Simulation summary

When the (10-10) surface of Hf6GeAs2 [P-62m] (18.7 Å film) is calculated with DFT-PBEsol, the work function φ is 3.93 eV.
When La2PdGa [P4/mmm] is calculated with DFT-HSE06, the computed band gap is 0.00 eV.
We ran EV93 on SrB2MnO6 [R-3] and found that its highest spin magnetic moment among all atomic sites is 2.820 μB.
We ran DFT-HSE06 on a bromine-for-sulfur substitution (Br_S) in Ag2HgGeSTe3 [Cm] (site fraction 1/4) and found that its computed largest spacing between adjacent energy levels near the Fermi level is 0.585 eV and its computed energy of the lowest unoccupied state relative to the highest occupied state is 0.000 eV.
When neutral helium at an interstitial site (He_i) in Ba2CuZn3Sn4 [P-4m2] (supercell size: 30 atoms) is calculated with DFT-r2SCAN, the maximum host-atom displacement is 0.084 Å.
When Cs2GeCl5Br [I4mm] is calculated with DFT (LDA) (remark: doubtful), the hole effective mass (harmonic mean over directions) is 1.696 mₑ.
When Y substituting for Ba in BaNi3 [P63/mmc] (1 in 8) is calculated with DFT-r2SCAN, the unit-cell edge length a is 4.079 Å, the unit-cell edge length c is 10.41 Å, the mean dopant-site bond length (CN = 2) is 2.612 Å and the change in average atomic volume is -2.338 %.
When samarium oxyfluoride (SmOF) [Pnma] is calculated with DFT-HSE06, the highest spin magnetic moment among all atomic sites is 4.880 μB.
We ran DFT-HSE06 on Pb substituting for Si (site 2 of 3) in a sheet of Ge2Si3C5 (1 in 12) (remark: doubtful: this method may have relaxed the cell to another structure than the given one) and found that its work function φ is 4.58 eV.
When the (11-20) surface of Ca3La2 [R-3m] (7.5 Å film) is calculated with DFT-PBEsol, the work function φ is 2.82 eV.
We ran DFT-r2SCAN on Hf2GaN [R3m] and found that its mean atomic volume is 15.4 Å³/atom.
We ran DFT-r2SCAN on TiMnGaC [P-6m2] and found that its unit-cell edge length a is 2.991 Å and its unit-cell edge length c is 12.74 Å.